Calculated properties

* cubic GeSe: DFT (r2SCAN) theoretical band-gap energy 0.00 eV [measured: GeSe (orthorhombic, Pnma): band gap = 1.1 eV (indirect)]
* HfZr3Hg2 [P4mm]: optB88-vdW theoretical band-gap energy 0.00 eV
* Hf4Nb3 [I4/mmm]: DFT (PBEsol) theoretical band-gap energy 0.00 eV
* Ag2In4Ni2Bi3Sb [No. 5]: hybrid DFT (HSE06) theoretical band-gap energy 0.00 eV
* Sb2Se2Te [No. 12]: HISS theoretical band-gap energy 0.82 eV
* LaMn2AlGaC [No. 99]: DFT (LDA) theoretical band-gap energy 0.00 eV
* Mg2Zn2STe3 [No. 8]: DFT (LDA) theoretical band-gap energy 0.96 eV
* alpha-NaN3: MN12-SX theoretical band-gap energy 5.41 eV